First-principles data

We ran r2SCAN+rVV10 on rhombohedral BaLaSe₂ in R3̄m, #166 and found that its CIELAB lightness is 34, its colour parameter a* is 16, its CIELAB yellow-blue coordinate b* is -6 and its CIE 1976 a,b chroma is 18.
We ran r²SCAN on BaZr3N4 in P63/mmc and found that its CIELAB lightness is 53, its colour parameter a* is 48, its CIELAB yellow-blue coordinate b* is 11 and its CIE 1976 a,b chroma is 49.
When Ca2YSc in P4mm is calculated with r²SCAN, the CIELAB lightness is 84, the colour parameter a* is -3, the CIELAB yellow-blue coordinate b* is 13 and the CIE 1976 a,b chroma is 13.
When tetragonal Ti₅Fe₃ in P4/mmm, #123 is calculated with r²SCAN, the CIELAB lightness is 81, the colour parameter a* is 1, the CIELAB yellow-blue coordinate b* is 1 and the CIE 1976 a,b chroma is 1.
When hexagonal Sc₂ZrGa₆ in P6/mmm, #191 is calculated with r²SCAN, the CIELAB lightness is 77, the colour parameter a* is 1, the CIELAB yellow-blue coordinate b* is -2 and the CIE 1976 a,b chroma is 2.
We ran r2SCAN+rVV10 on rhombohedral Y₈SiBi₃Te₄ in R3̄m, #166 and found that its CIELAB lightness is 66, its colour parameter a* is -2, its CIELAB yellow-blue coordinate b* is 5 and its CIE 1976 a,b chroma is 5.
We ran r²SCAN on orthorhombic Ti₄CP₂ in Pbam, #55 and found that its CIELAB lightness is 70, its colour parameter a* is 0.00, its CIELAB yellow-blue coordinate b* is 2 and its CIE 1976 a,b chroma is 2.
When ScZr2AlN in P4/mmm is calculated with r²SCAN, the CIELAB lightness is 77, the colour parameter a* is -4, the CIELAB yellow-blue coordinate b* is -5 and the CIE 1976 a,b chroma is 7.
When orthorhombic TaIrB₃ in Cmcm, #63 is calculated with r²SCAN, the CIELAB lightness is 77, the colour parameter a* is 6, the CIELAB yellow-blue coordinate b* is -3 and the CIE 1976 a,b chroma is 7.
When orthorhombic La₅RuGe₂ in Pbam, #55 is calculated with r²SCAN, the CIELAB lightness is 76, the colour parameter a* is 1, the CIELAB yellow-blue coordinate b* is 0.00 and the CIE 1976 a,b chroma is 1.
We ran r²SCAN on PbAlTeO6 in P-31c and found that its CIELAB lightness is 46, its colour parameter a* is -3, its CIELAB yellow-blue coordinate b* is -11 and its CIE 1976 a,b chroma is 11.
We ran r²SCAN on cubic ScMnRhPt in F4̄3m, #216 and found that its CIELAB lightness is 74, its colour parameter a* is 3, its CIELAB yellow-blue coordinate b* is 9 and its CIE 1976 a,b chroma is 10.
When tetragonal CaYAu₄Zn₂ in P4/mmm, #123 is calculated with r²SCAN, the CIELAB lightness is 92, the colour parameter a* is -1, the CIELAB yellow-blue coordinate b* is 9 and the CIE 1976 a,b chroma is 9.
We ran r²SCAN on tetragonal HfNiPdZn in I4̄m2, #119 and found that its CIELAB lightness is 78, its colour parameter a* is 2, its CIELAB yellow-blue coordinate b* is 1 and its CIE 1976 a,b chroma is 3.
When HoAuPb in F-43m is calculated with r²SCAN, the CIELAB lightness is 80, the colour parameter a* is -1, the CIELAB yellow-blue coordinate b* is 3 and the CIE 1976 a,b chroma is 4.
We ran r²SCAN on monoclinic Sr₂Cu₂In in C2/c, #15 and found that its CIELAB lightness is 84, its colour parameter a* is -3, its CIELAB yellow-blue coordinate b* is 9 and its CIE 1976 a,b chroma is 10.
We ran r²SCAN on orthorhombic La₆Mg₅Sb in Cmmm, #65 and found that its CIELAB lightness is 81, its colour parameter a* is 0.00, its CIELAB yellow-blue coordinate b* is 8 and its CIE 1976 a,b chroma is 8.
When tetragonal BaSrBiF₂ in I4mm, #107 is calculated with r2SCAN+rVV10, the CIELAB lightness is 69, the colour parameter a* is 13, the CIELAB yellow-blue coordinate b* is 57 and the CIE 1976 a,b chroma is 59.
When orthorhombic PdAu₈Sn₂ in Immm, #71 is calculated with r²SCAN, the CIELAB lightness is 85, the colour parameter a* is 0.00, the CIELAB yellow-blue coordinate b* is 6 and the CIE 1976 a,b chroma is 6.
When monoclinic Ag₅BiS₆ in C2/m, #12 is calculated with r²SCAN, the CIELAB lightness is 69, the colour parameter a* is 11, the CIELAB yellow-blue coordinate b* is 15 and the CIE 1976 a,b chroma is 19.
When hexagonal Sc₃NiPt₂Sn₃ in P6̄2m, #189 is calculated with r²SCAN, the CIELAB lightness is 75, the colour parameter a* is -1, the CIELAB yellow-blue coordinate b* is 1 and the CIE 1976 a,b chroma is 1.
When GdNiSi2 in Cmcm is calculated with r²SCAN, the CIELAB lightness is 75, the colour parameter a* is 1, the CIELAB yellow-blue coordinate b* is 3 and the CIE 1976 a,b chroma is 3.
We ran r²SCAN on tetragonal BaMgPdGe₂ in I4̄m2, #119 and found that its CIELAB lightness is 72, its colour parameter a* is 1, its CIELAB yellow-blue coordinate b* is -3 and its CIE 1976 a,b chroma is 3.
We ran r²SCAN on tetragonal Y₂MgTiN in P4/mmm, #123 and found that its CIELAB lightness is 73, its colour parameter a* is 0.00, its CIELAB yellow-blue coordinate b* is -2 and its CIE 1976 a,b chroma is 2.